Simulation summary

- Ir-Au compound Ir5Au [P4/mmm]: optPBE-vdW lowest ω_opt(Γ) (< 0 if imaginary) 61.28 cm⁻¹
- lithium molybdenum telluride (Li2MoTe4) [I-42m]: rev-vdW-DF2 lowest ω_opt(Γ) (< 0 if imaginary) 21.49 cm⁻¹
- Cu-Fe-Bi compound CuFeBi [P4/nmm]: rVV10 lowest ω_opt(Γ) (< 0 if imaginary) 65.37 cm⁻¹
- Pt-Pd-Ni compound PtPd3Ni4 [I4/mmm]: SevenNet-l3i5 (machine-learned potential) lowest ω_opt(Γ) (< 0 if imaginary) 95.87 cm⁻¹
- CaCo2O3 [Cmmm]: DFT-PBEsol lowest ω_opt(Γ) (< 0 if imaginary) 52.50 cm⁻¹
- zirconium tantalum carbide (ZrTa3C2) [C2/m]: PET-MAD-S 1.6 (machine-learned potential) lowest ω_opt(Γ) (< 0 if imaginary) 107.6 cm⁻¹
- Ga2AlAs3 [I-4m2]: PET-OMat-S (machine-learned potential) lowest ω_opt(Γ) (< 0 if imaginary) 73.09 cm⁻¹
- Mn-Ni compound MnNi5 [P-62m]: DFT-HSE06 (remark: doubtful) lowest ω_opt(Γ) (< 0 if imaginary) -247.5 cm⁻¹
- Sc-Au-Ag-In compound Sc4AuAg2In [R-3m]: DFT-HSE06 lowest ω_opt(Γ) (< 0 if imaginary) 38.98 cm⁻¹
- SrY3Mg4 [P4/mmm]: DFT-HSE06 lowest ω_opt(Γ) (< 0 if imaginary) 55.28 cm⁻¹
- palladium gold germanide (Pd8AuGe2) [C2/m]: MACE-MPA-0 (machine-learned potential) lowest ω_opt(Γ) (< 0 if imaginary) 58.02 cm⁻¹
- ordered Al0.25Ga0.75Sb0.5As0.5 [R3m]: DFT-PBEsol lowest ω_opt(Γ) (< 0 if imaginary) 35.87 cm⁻¹
- hafnium selenide (Hf5Se4) [I4/m]: SevenNet-0 (machine-learned potential) lowest ω_opt(Γ) (< 0 if imaginary) 36.83 cm⁻¹
- tantalum iridium oxide (TaIr3O8) [R-3]: DFT-PBEsol lowest ω_opt(Γ) (< 0 if imaginary) -59.43 cm⁻¹
- barium calcium telluride (Ba2CaTe3) [P-3m1]: vdW-DF-cx lowest ω_opt(Γ) (< 0 if imaginary) 56.94 cm⁻¹
- niobium titanium selenide (NbTiSe4) [Cmmm]: GFN1-xTB (tight binding) lowest ω_opt(Γ) (< 0 if imaginary) -29.79 cm⁻¹